DFT results

compound; system; method; Bader charge of the reacting As atom at the transition state [e]; Bader charge of the reacting Ga atom at the transition state [e]; Bader charge of the reacting Sb atom at the transition state [e]; Bader charge of the reacting H atom at the transition state [e]
clean GaAs (110); "reaction SbH3(g) → SbH2* + H* (dissociative adsorption; SbH2 goes to the Ga atom and H to the As atom) at two bonded surface atoms (bare Ga and bare As), in-plane supercell area 1.35 nm²"; r2SCAN+rVV10; -0.50; 0.67; 0.65; -0.22